Simulation summary

| Compound | Symmetry | Case | Functional | Remark | Result |
|---|---|---|---|---|---|
| hexagonal La2O3 | P-3m1 | Ge on La's site next to Y on La's site, charge -3, atom: Ge with 2 O at 1.99 to 2.09 Å and 1 La at 3.17 Å, part of the defect | r2SCAN ΔSCF | such values missed their lab check | core-level Ge 2p binding-energy shift (relative to Ge on La's site at charge +1) -2.89 eV; initial-state part of the Ge 2p shift (relative to Ge on La's site at charge +1) -2.01 eV; final-state (screening) part of the Ge 2p shift (relative to Ge on La's site at charge +1) -0.88 eV |
| epi-Si0.5Ge0.5 on (001) Si with no strain relaxation | - | Ge atom (bonded to 1 Si at 2.40 Å and 2 Ge at 2.44 to 2.58 Å; 2.1 Å from the defect's centre; 6.4 Å into the Si0.5Ge0.5 from the interface) at a Si vacancy (charge 0; 4.9 Å into the Si0.5Ge0.5 from the interface) in a stack | PBEsol ΔSCF on HSE06 geometries | atoms' shifts narrowly missed their lab check; one small model of the interface | core-level Ge 2p binding-energy shift (relative to the same atom without the defect) -0.20 eV; initial-state part of the Ge 2p shift (relative to the same atom without the defect) 0.04 eV; final-state (screening) part of the Ge 2p shift (relative to the same atom without the defect) -0.24 eV |
| wurtzite aluminum nitride | P63mc, #186 | Be_Al–Ge_Al complex, charge 0, atom: Ge with 4 N at 1.86 to 1.89 Å, part of the defect | HSE06 ΔSCF on r2SCAN geometries | such values missed their lab check | core-level Ge 2p binding-energy shift (relative to Ge on Al's site at charge +1) -0.63 eV |
| GeO2 on Ge(001) | - | Ge atom (bonded to 1 O at 1.82 Å and 2 Ge at 2.44 to 2.47 Å; 2.0 Å from the defect's centre; 0.8 Å into the Ge from the interface) at interstitial H (charge -1; 1.0 Å into the amorphous GeO2 from the interface) in a stack | HSE06 ΔSCF | atoms' shifts narrowly missed their lab check; one small model of the interface; includes a wider rearrangement of the stack; atoms move off their sites; the H stays a proton, with its electrons on the stack's own atoms | core-level Ge 2p binding-energy shift (relative to the same atom without the defect) -1.77 eV |
| SiO2 on the (001) surface of Si0.75Ge0.25 constrained in plane to the silicon lattice | - | Ge atom (bonded to 3 Si at 2.40 to 2.55 Å; 2.0 Å from the defect's centre; 7.3 Å into the Si0.75Ge0.25 from the interface) at a Ge vacancy (charge 0; 6.3 Å into the Si0.75Ge0.25 from the interface) in a stack | r2SCAN ΔSCF on HSE06 geometries | atoms' shifts narrowly missed their lab check; one small model of the interface; the alloy is an ordered stand-in; not converged with the cell's size | core-level Ge 2p binding-energy shift (relative to the same atom without the defect) -0.31 eV |
| monoclinic gallium oxide | - | Be_Ga–Ge_Ga complex, charge 0, on the Ga site with 4 O at 1.84 to 1.87 Å, atom: Ge with 4 O at 1.76 to 1.79 Å, part of the defect | HSE06 ΔSCF on r2SCAN geometries | such values missed their lab check | core-level Ge 2p binding-energy shift (relative to Ge on Ga's site at charge +1) -0.44 eV |
| (001)Ge/Al2O3 structure | - | Ge atom (bonded to 1 N at 1.92 Å and 3 Ge at 2.47 to 2.58 Å; bonded to the added N; 1.8 Å into the Ge from the interface) at a Ge dangling bond (backed by three Ge) with N in place of the Ge (charge -1; spin moment 1 μB; 1.2 Å into the Ge from the interface) in a stack | r2SCAN ΔSCF on HSE06 geometries | atoms' shifts narrowly missed their lab check; one small model of the interface; the mean of any spin-split line | core-level Ge 2p binding-energy shift (relative to the mean line inside the Ge without the defect) -0.10 eV |
| HfO2/SiO2 on Si0.75Ge0.25(001) strained to Si | - | Ge atom (bonded to 1 B at 2.08 Å, 2 Si at 2.38 to 2.40 Å and 1 Ge at 2.43 Å; bonded to the added B; 1.7 Å into the Si0.75Ge0.25 from the Si0.75Ge0.25/SiO2 interface at the channel's lower face) at a Si dangling bond (backed by two Ge and one O) with B in place of the Si (charge 0; 0.9 Å into the Si0.75Ge0.25 from the Si0.75Ge0.25/SiO2 interface at the channel's lower face) in a stack | r2SCAN ΔSCF on HSE06 geometries | atoms' shifts narrowly missed their lab check; one small model of the interface; the alloy is an ordered stand-in | core-level Ge 2p binding-energy shift (relative to the same atom without the defect) -0.04 eV |
| diamond-cubic Ge | Fd-3m | Au on Ge's site, at the measured lattice, charge +1, atom: Ge with 3 Ge at 2.42 to 2.47 Å and 1 Au at 2.48 Å, 2.5 Å from the defect | r2SCAN ΔSCF | such values missed their lab check; the ground state's spin is unsure; one k-point can split like atoms by about 0.3 eV; less sure, as charge may have moved towards the hole | core-level Ge 2p binding-energy shift (relative to the perfect crystal) -0.14 eV; final-state (screening) part of the Ge 2p shift (relative to the perfect crystal) -0.26 eV |